Simulation summary

single Ru adatom on Ta(110) with 0.25 ML Sn substituted into the top layer
functional: RPBE
remark: the same calculation in r2SCAN+rVV10 missed its lab check on metal adatoms; the added element's arrangement is assumed
adsorption energy relative to the free atom (negative = bound): -5.794 eV

single Ir atom adsorbed on Mo(211)
functional: RPBE
remark: the same calculation in r2SCAN+rVV10 missed its lab check on metal adatoms
adsorption energy relative to the free atom (negative = bound): -6.790 eV

single Al adatom on monolayer MoS2 under 1.5% of biaxial tension
functional: rev-vdW-DF2
remark: the same calculation in r2SCAN+rVV10 missed its lab check on metal adatoms
adsorption energy relative to the free atom (negative = bound): -1.686 eV

individual tungsten atom adsorbed on the (0001) surface of ruthenium under an equibiaxial compressive strain of 3%
functional: r2SCAN+rVV10
remark: this method missed its lab check on metal adatoms
adsorption energy relative to the free atom (negative = bound): -6.537 eV